Calculated properties

RPBE predicts that Si dangling bond back-bonded to two N and one O near the Si$_4$O$_5$N$_2$/Si(001) interface (4.1 Å into the amorphous Si4O5N2 from interface 1, total charge 0, reaction: Si-H → bare Si + H on a nearby anion) (remark: one path at one site in one model; an end point may not be fully relaxed; more than one step, with one saddle converged; the path dips below its start; not checked against measurements) has a forward barrier height of 1.47 eV. HSE06 predicts that a Si dangling bond (backed by two Si and one O) near the interface of SiO2 on Si(001) (1.2 Å into the Si from interface 1, total charge -1, reaction: Si-H → bare Si + H in a nearby bond) (remark: one path at one site in one model; a carrier stays in the bands, so the reacting atoms have another charge; this method missed its lab check) has a forward barrier height of 2.92 eV, an E$_a$,rev of 0.51 eV and a reaction energy of 2.40 eV. HISS predicts that defect-free O site near the all-amorphous interface of Al$_2$O$_3$ on InGaZn$_4$O$_7$ (3.7 Å into the amorphous InGaZn4O7 from interface 1, total charge +1, reaction: O-H → H on another O, sought towards the channel's middle) (remark: one path at one site in one model; the reactants have a lower arrangement; not checked against measurements) has a forward barrier height of 0.26 eV and a reaction energy of 0.04 eV. r2SCAN gives a Si dangling bond (backed by two Si and one O) near the interface of HfO2/SiO2 on Si(001) (0.5 Å into the Si from interface 4, the lower (001) face of Si against SiO2, total charge 0, reaction: Si-H + H′2 → Si-H′ + HH′) (remark: one path at one site in one model; the reactants have a lower arrangement; the same calculation in HSE06 missed its lab check) a forward barrier height of 1.61 eV and a reaction energy of -0.69 eV. HSE06 gives an N DB with three Ga back bonds near the Si$_3$N$_4$/GaN interfaces on the polar faces (1.0 Å into the GaN from interface 2, the N face, (000-1), of GaN against Si3N4, total charge +1, reaction: N-H + H on an anion → bare N + H2) (remark: one path at one site in one model; the bonds that change differ from those named; the H2 is bound to the site; a doubtful saddle; no saddle lies above both ends; more than one step, with one saddle converged; the path dips below its start; a lower spin state wasn't relaxed; not checked against measurements) a forward barrier height of 4.67 eV. r2SCAN predicts that a regular C-C bond near the interface of SiO$_2$ with the (0001) and (000-1) faces of 4H-SiC (model 4) (1.1 Å into the 4H-SiC from interface 1, the Si face, (0001), of 4H-SiC against SiO2, total charge +1, reaction: among the atoms of C-H-C, a step that breaks C-H and forms C-C and O-H) (remark: one path at one site in one model; a more direct path may be much lower; not checked against measurements) has a forward barrier height of 1.57 eV. r2SCAN predicts that vacant O site near the boundary between non-crystalline HfO$_2$ and non-crystalline InGaZn$_4$O$_7$ (6.6 Å into the amorphous InGaZn4O7 from interface 2, total charge +2, reaction: H in the O vacancy + H on a nearby anion → the vacancy + H2) (remark: one path at one site in one model; not checked against measurements) has a forward barrier height of 1.65 eV, an E$_a$,rev of 0.90 eV and a reaction energy of 0.74 eV. r2SCAN+rVV10 gives a dangling bond on a Si atom bound to one other Si and two O atoms in the vicinity of the SiO$_2$ interface on (110) Si$_{0.75}$Ge$_{0.25}$ pseudomorphic to Si (1.4 Å into the amorphous SiO2 from interface 1, total charge 0, reaction: Si-H + H′2 → Si-H′ + HH′) (remark: one path at one site in one model; the same calculation in HSE06 missed its lab check) a forward barrier height of 1.93 eV, an E$_a$,rev of 2.36 eV and a reaction energy of -0.43 eV. RPBE predicts that vacant O site near the boundary between non-crystalline SiO$_2$ and non-crystalline InGaZnO$_4$ (0.1 Å into the amorphous SiO2 from interface 2, total charge 0, reaction: the O vacancy + H2 → 2 H on its cations) (remark: one path at one site in one model; not checked against measurements) has a forward barrier height of 1.23 eV, an E$_a$,rev of 1.96 eV and a reaction energy of -0.73 eV. r2SCAN gives a Ge dangling bond with three Ge back-bonds in the near-interface region of Ge(001) covered by SiO$_2$ (0.7 Å into the Ge from interface 1, total charge +1, reaction: Ge-H + H in a bond of the channel → bare Ge + H2) (remark: one path at one site in one model; not checked against measurements) a forward barrier height of 0.88 eV, an E$_a$,rev of 0.70 eV and a reaction energy of 0.18 eV. RPBE gives an O vacancy near the interface of Al2O3 on GaN(0001) (1.1 Å into the amorphous Al2O3 from interface 2, the N face, (000-1), of GaN against Al2O3, total charge 0, reaction: among the atoms of the O vacancy + H2, a step that breaks O-Al, Al-O, Al-Al, Al-H and O-H and forms Al-O, Al-H, Al-H, Al-O, Al-H, Al-O and Al-H) (remark: one path at one site in one model; a more direct path may be much lower; the start differs between HSE06 and r2SCAN; not checked against measurements) a forward barrier height of 0.31 eV. HISS predicts that a Ga dangling bond (backed by three N) near the interface of Si3N4 on the polar faces of Al0.25Ga0.75N (0.6 Å into the Al0.25Ga0.75N from interface 1, the metal face, (0001), of Al0.25Ga0.75N against Si3N4, total charge 0, reaction: Ga• + H2 → Ga-H + H) (remark: one path at one site in one model; the released atom ends up bonded, not free; an end point may not be fully relaxed; more than one step, with one saddle converged; the path dips below its start; not checked against measurements) has a forward barrier height of 0.41 eV.